Calculated properties

Calculations on the reaction CH3OH* → CH3* + OH* on Ru(0001) precovered with 1.3 cod per nm² (1.59 nm² cell, cod: 1,5-cyclooctadiene) with rev-vdW-DF2 (remark: this method missed its lab check on clean surfaces' barriers) yield an activation barrier from the adsorbed reactant of 1.56 eV, a reverse activation barrier from the separately adsorbed products of 2.28 eV and an energy of the transition state relative to the gas-phase reactant of 0.95 eV. Calculations on the elementary step CH3CCC* → CH2CCC* + H* at the Co/Si-terminated (110) surface of CoSi2 with r²SCAN+rVV10//rev-vdW-DF2 (remark: the same calculation in rev-vdW-DF2 missed its lab check) yield an activation barrier from the adsorbed reactant of 0.65 eV. Calculations on the reaction Rh(acac)(CO)2* → Rh(CH3C(O)CHC(CH2)O)(CO)2* + H* on Rh(211) precovered with 11.2 H per nm² (1.78 nm² cell, acac: acetylacetonate) with rev-vdW-DF2 (remark: this method missed its lab check on clean surfaces' barriers; the barrier may be too high, as the path starts above the reactants' lowest state) yield an activation barrier from the adsorbed reactant of 0.82 eV, an energy of the transition state relative to the gas-phase reactant of -2.20 eV and an energy of the transition state less that on the clean surface, both relative to the gas of 1.40 eV. With RPBE//rev-vdW-DF2, we obtain for the reaction AlBrCl2* → AlCl2* + Br* on Al-terminated D023-ZrAl3(110) an activation barrier from the adsorbed reactant of 0.06 eV and an energy of the transition state relative to the gas-phase reactant of -1.33 eV. Calculations on the reaction AlH3(N(CH3)3)* → AlH2(N(CH3)3)* + H* on Al-terminated θ-CuAl2(001) precovered with 6.2 I per nm² (1.46 nm² cell) with optB88-vdW//rev-vdW-DF2 (remark: the same calculation in rev-vdW-DF2 missed its lab check on clean surfaces' barriers; the layer rearranges into a higher form than its reference, and a lower one may exist) yield an activation barrier from the adsorbed reactant of 0.50 eV. With optB88-vdW//rev-vdW-DF2, we obtain for the reaction MoCp(CO)2(NO)* → Mo(CO)2(NO)* + (Cp)* on Mo(110) precovered with 11.4 O per nm² (1.75 nm² cell) (remark: the same calculation in rev-vdW-DF2 missed its lab check on clean surfaces' barriers; the layer rearranges into a higher form than its reference, and a lower one may exist; the layer has a lower arrangement that the search missed) an activation barrier from the adsorbed reactant of 3.24 eV. With RPBE//rev-vdW-DF2, we obtain for the reaction Ir(cod)(Cp)* → Ir(Cp)* + cod* on Ir(211) precovered with 7.7 O per nm² (1.82 nm² cell, cod: 1,5-cyclooctadiene) an activation barrier from the adsorbed reactant of 1.86 eV. Calculations on the reaction Al(acac)I2* → Al(acac)I* + I* on Al-terminated NiAl(100) (acac: acetylacetonate) with rev-vdW-DF2 (remark: this method missed its lab check; the barrier may be too low, as DFT didn't follow the whole path) yield an activation barrier from the adsorbed reactant of 0.31 eV and an energy of the transition state relative to the gas-phase reactant of -3.43 eV. With optB88-vdW//rev-vdW-DF2, we obtain for the step Al(N(CH3)2)L* → AlL* + N(CH3)2* (L = N,N'-dimethylacetamidinate) on Al/Ru-terminated RuAl(110) (Me-amd: N,N'-dimethylacetamidinate) (remark: the same calculation in rev-vdW-DF2 missed its lab check) an activation barrier from the adsorbed reactant of 0.80 eV. Calculations on SiCl4* → SiCl3* + Cl* on Ni/Si-terminated NiSi(111) with 1.9 Me-amd per nm² (1.54 nm² cell, Me-amd: N,N'-dimethylacetamidinate) with RPBE//rev-vdW-DF2 (remark: the search may have missed a lower arrangement of the layer; the saddle is mainly another motion than the bond's breaking; the reactant is unbound in this method, so this means little) yield an activation barrier from the adsorbed reactant of 0.70 eV. With optB88-vdW//rev-vdW-DF2, we obtain for the reaction Hf(NH3)Br2* → Hf(NH3)Br* + Br* on Hf/N-terminated HfN(100) (remark: the same calculation in rev-vdW-DF2 missed its lab check) an activation barrier from the adsorbed reactant of 0.67 eV. With r²SCAN+rVV10//rev-vdW-DF2, we obtain for the fragmentation of the Si(CH3)3(OC(CF3)(CHC(CF3)(O))) adsorbate into surface-bound Si(CH3)2(OC(CF3)(CHC(CF3)(O))) and CH3 species on the copper (111) surface (remark: the same calculation in rev-vdW-DF2 missed its lab check) an activation barrier from the adsorbed reactant of 1.74 eV and an energy of the transition state relative to the gas-phase reactant of 0.18 eV.